- CaCu2 [Imma]: r2SCAN states at the Fermi level 0.36 per eV per atom